First-principles data

According to r2SCAN+rVV10, 1T-HfSe2 (space group P-3m1) has a computed bandgap of 0.8 eV. When it is measured, the band gap is 1.13 eV. At the PET-OMat-S (machine-learned potential) level, tetragonal Ni₃Co₄Cu (space group P4̄m2) shows a VRH shear modulus G of 86.61 GPa, a VRH Young's modulus of 223.9 GPa, an elastic constant C11 of 245.3 GPa, an elastic constant C12 of 138.1 GPa, an elastic constant C13 of 151.3 GPa and an elastic constant C33 of 246.2 GPa. At the revPBE level, Ga2NP (space group P3m1) (-1% biaxial strain in the (0001) plane) shows an average DOS within approximately ±0.2 eV of the Fermi level of 0.086 states/eV per atom. At the PET-OMAD-S (machine-learned potential) level, monoclinic GaSbTe₃ (space group Cc) shows a min. optical phonon freq. at Γ (imag. as negative) of 41.55 cm^-1. According to PET-MAD-S 1.6 (machine-learned potential), tetragonal ordered GaP₀.₅As₀.₅ (space group P4̄m2) has an elastic constant C44 of 57.82 GPa, a VRH Poisson's ratio of 0.235, a Vickers hardness (empirical model) of 6.787 GPa, an aggregate compressional wave velocity V_P of 5.234 km/s, an aggregate shear-wave velocity V_S of 3.079 km/s and a θ_D from the mean sound velocity of 365.5 K. According to r²SCAN, AlB4N5 (space group R3m) has a cell volume per atom of 7 Å3/atom. At the WC level, Pb3Hg3STe5 (space group Pmmm) (remark: doubtful: it includes the strain energy of another functional's geometry) shows a ΔH_f of -0.2 eV atom⁻¹. At the GGA-PBE level, Cr2CO (space group R-3m) (remark: not the ground state; doubtful: it includes the strain energy of another functional's geometry) shows a ΔH_f of -0.5 eV atom⁻¹.